We ran transition-state theory on RPBE with PBEsol's prefactor on an isolated In adatom at the B-type step (triangular microfacet) on Pt(111) (remark: the same calculation in r2SCAN+rVV10 missed its lab check on barriers) and found that its step-edge diffusion hop rate per path along the lower side of the step at 25 °C is 1e+09 s⁻¹, its step-edge diffusion hop rate per path along the lower side of the step at 100 °C is 4.6e+09 s⁻¹, its step-edge diffusion hop rate per path along the lower side of the step at 250 °C is 2.4e+10 s⁻¹ and its step-edge diffusion hop rate per path along the lower side of the step at 400 °C is 6.2e+10 s⁻¹.
When a single W adatom at an A step (with a square microfacet) of Ir(111) is calculated with transition-state theory on PBEsol with r2SCAN+rVV10's prefactor (remark: the same calculation in r2SCAN+rVV10 missed its lab check on barriers), the step-edge diffusion hop rate per path along the lower side of the step at 25 °C is 2.2e-10 s⁻¹, the step-edge diffusion hop rate per path along the lower side of the step at 100 °C is 6.4e-06 s⁻¹, the step-edge diffusion hop rate per path along the lower side of the step at 250 °C is 0.78 s⁻¹ and the step-edge diffusion hop rate per path along the lower side of the step at 400 °C is 520 s⁻¹.
We ran transition-state theory on RPBE with PBEsol's prefactor on an isolated Hf adatom at the A step of stepped Pd(111) (square microfacet) (remark: the same calculation in r2SCAN+rVV10 missed its lab check on barriers; the adatom is metastable, as it's lower once it enters or rearranges the surface; the slab's magnetism may be an artefact) and found that its step-edge diffusion hop rate per path along the lower side of the step at 25 °C is 170 s⁻¹, its step-edge diffusion hop rate per path along the lower side of the step at 100 °C is 19000 s⁻¹, its step-edge diffusion hop rate per path along the lower side of the step at 250 °C is 4.1e+06 s⁻¹ and its step-edge diffusion hop rate per path along the lower side of the step at 400 °C is 8.1e+07 s⁻¹.
We ran transition-state theory on r2SCAN+rVV10 on an isolated Ru adatom at the A step of stepped Os(0001) (square microfacet) (remark: this method missed its lab check on barriers) and found that its step-edge diffusion hop rate per path along the lower side of the step at 25 °C is 3.2e-09 s⁻¹, its step-edge diffusion hop rate per path along the lower side of the step at 100 °C is 6.2e-05 s⁻¹, its step-edge diffusion hop rate per path along the lower side of the step at 250 °C is 4.8 s⁻¹ and its step-edge diffusion hop rate per path along the lower side of the step at 400 °C is 2500 s⁻¹.
When a Cr monomer at a close-packed step on Rh(100) is calculated with transition-state theory on PBEsol (remark: the same calculation in r2SCAN+rVV10 missed its lab check on barriers; functionals disagree on its spin), the step-edge diffusion hop rate per path along the lower side of the step at 25 °C is 48 s⁻¹, the step-edge diffusion hop rate per path along the lower side of the step at 100 °C is 8000 s⁻¹, the step-edge diffusion hop rate per path along the lower side of the step at 250 °C is 2.7e+06 s⁻¹ and the step-edge diffusion hop rate per path along the lower side of the step at 400 °C is 7e+07 s⁻¹.
We ran transition-state theory on RPBE with PBEsol's prefactor on a single Nb adatom at a close-packed step of V(110) (remark: the same calculation in r2SCAN+rVV10 missed its lab check on barriers; the program warned about an electronic state) and found that its step-edge diffusion hop rate per path along the lower side of the step at 25 °C is 6.1e+08 s⁻¹, its step-edge diffusion hop rate per path along the lower side of the step at 100 °C is 3.2e+09 s⁻¹, its step-edge diffusion hop rate per path along the lower side of the step at 250 °C is 2.1e+10 s⁻¹ and its step-edge diffusion hop rate per path along the lower side of the step at 400 °C is 6e+10 s⁻¹.
When a single Ti adatom at a B-type step on Ti(0001) is calculated with transition-state theory on PBEsol (remark: the same calculation in r2SCAN+rVV10 missed its lab check on barriers; the program warned about an electronic state; functionals disagree on its spin), the step-edge diffusion hop rate per path along the lower side of the step at 25 °C is 9.4e+06 s⁻¹, the step-edge diffusion hop rate per path along the lower side of the step at 100 °C is 1.2e+08 s⁻¹, the step-edge diffusion hop rate per path along the lower side of the step at 250 °C is 2e+09 s⁻¹ and the step-edge diffusion hop rate per path along the lower side of the step at 400 °C is 1e+10 s⁻¹.
When an isolated Zr adatom at the A step of stepped Re(0001) (square microfacet) is calculated with transition-state theory on PBEsol with r2SCAN+rVV10's prefactor (remark: the same calculation in r2SCAN+rVV10 missed its lab check on barriers), the step-edge diffusion hop rate per path along the lower side of the step at 25 °C is 2.5e+09 s⁻¹, the step-edge diffusion hop rate per path along the lower side of the step at 100 °C is 1e+10 s⁻¹, the step-edge diffusion hop rate per path along the lower side of the step at 250 °C is 4.7e+10 s⁻¹ and the step-edge diffusion hop rate per path along the lower side of the step at 400 °C is 1.1e+11 s⁻¹.
We ran transition-state theory on PBEsol with r2SCAN+rVV10's prefactor on an isolated Cr adatom at the B-type step (triangular microfacet) on Cu(111) (remark: the same calculation in r2SCAN+rVV10 missed its lab check on barriers) and found that its step-edge diffusion hop rate per path along the lower side of the step at 25 °C is 3.4e+08 s⁻¹, its step-edge diffusion hop rate per path along the lower side of the step at 100 °C is 2e+09 s⁻¹, its step-edge diffusion hop rate per path along the lower side of the step at 250 °C is 1.4e+10 s⁻¹ and its step-edge diffusion hop rate per path along the lower side of the step at 400 °C is 4.4e+10 s⁻¹.
When an isolated Mn adatom at the A step of stepped Ru(0001) (square microfacet) is calculated with transition-state theory on RPBE with PBEsol's prefactor (remark: the same calculation in r2SCAN+rVV10 missed its lab check on barriers), the step-edge diffusion hop rate per path along the lower side of the step at 25 °C is 63000 s⁻¹, the step-edge diffusion hop rate per path along the lower side of the step at 100 °C is 2.4e+06 s⁻¹, the step-edge diffusion hop rate per path along the lower side of the step at 250 °C is 1.5e+08 s⁻¹ and the step-edge diffusion hop rate per path along the lower side of the step at 400 °C is 1.5e+09 s⁻¹.